DFT results

At the RPBE level, diffusion of the interstitial B along the (114)[1-10] symmetric tilt grain boundary in C11b WSi2 (remark: not checked against measurements) shows a ΔE_seg (reference: same defect in bulk WSi2, negative = segregation favored) of -1.78 eV. According to RPBE, diffusion of the interstitial N along the coincidence interface of tetragonal WSi2(110) with N-terminated TiN(111) (matched at 4:9 surface cells, rotated by 0.2°, TiN strained by 1.2% and 0.4%) (remark: the same calculation in r2SCAN missed its lab check; an idealized interface; some host atoms leave their sites in the lowest form) has a ΔE_seg (reference: same defect in bulk WSi2, negative = segregation favored) of -3.29 eV.